LAK on r²SCAN geometries predicts that the nearest metal to an H on metal at an O vacancy holding one H (charge +1) in amorphous indium gallium zinc oxide with an atomic ratio of In:Ga:Zn = 1:1:2 (remark: such values missed their lab check; a learned potential made the glass; some sites include a lasting rearrangement of the glass) has a ⁷¹Ga QCC magnitude (C_Q), max. of 9 sites where the metal is Ga of 18.1 MHz and a 1σ spread of the ⁷¹Ga NQCC (C_Q, absolute value) across 9 Ga-occupied sites of 3.8 MHz.